Calculated properties

vitreous La₂Si₂O₇, reaction La-O + H2S → La-SH + H-O of one molecule with one La-O bond, at a 2.43 Å La–O bond taken as representative, attacked La coordinated to 6 O, leaving O to 1 Si and 2 La at angles of 116° and 136° to the bond, FS by r2SCAN+rVV10 (remark: a learned potential made the glass; other bonds change too; the attacked bond doesn't fully break) -> distance of the departing oxygen atom from the attacked lanthanum atom 2.82 Å, r(La_attacked–S_molecule) 3.27 Å, separation between the incoming molecule's S and the transferred H 1.84 Å, O···H distance (leaving atom to transferred atom) 1.07 Å